Calculated properties

Compound; Space group; Case; Theory; Highest principal long-wave refractive index; Energy of the single oscillator that stands for its dispersion [eV]
calcium silicon nitride (CaSiN2); #19; -; r2SCAN with the gap of HSE06, with independent particles; 2.10; 9.2
orthorhombic LuAP; -; gap: G0W0; r2SCAN with the gap of G₀W₀@r2SCAN, with independent particles; 1.88; 13.5
Ga4HfSn2GeO14; #1; -; r2SCAN with the gap of HSE06, with independent particles; 1.98; 10.4
AgGaP2S6; #163; -; r2SCAN with the gap of HSE06, with independent particles; 2.75; 5.6
MgZnBe4N4; P-3m1; gap: HSE06; r2SCAN with the gap of HSE06, with independent particles; 2.21; 9.5
Li8TaNb7O24; #146; -; r2SCAN with the gap of HSE06, with independent particles; 2.19; 8.0
wurtzite beryllium telluride; -; -; r2SCAN with the gap of HSE06, with independent particles; 2.64; 6.2
Zn2Be3Si5N10; #33; -; r2SCAN with the gap of HSE06, with independent particles; 2.07; 10.8
CaBiMgSbO6; P21; -; r2SCAN with the gap of HSE06, with independent particles; 2.07; 8.7
Be3SiS5; #20; -; r2SCAN+rVV10 with the gap of HSE06, with independent particles; 2.30; 7.9
Ca3Lu2Ta2Mo3O20; #15; -; r2SCAN with the gap of HSE06, with independent particles; 2.07; 9.2
Sr3Ca2YAlSn5O18; #143; -; r2SCAN with the gap of HSE06, with independent particles; 1.86; 10.3